compound  system  method  remark  activation enthalpy at 298 K relative to the separated reactants on the singlet surface [kJ mol⁻¹]
gas-phase reaction HfCpCl3 + B(OH)(OSiH3)2 → Hf(OB(OSiH3)2)Cl3 + CpH  second reactant: a molecular model of boron's hydroxyl; surface modeled: silica  PBE0-D3(BJ)//ωB97X-D3(BJ)  not checked against measurements; another of the model's groups binds in the highest saddle, which may lie too low; part of the path wasn't followed, so the barrier may be higher  67.7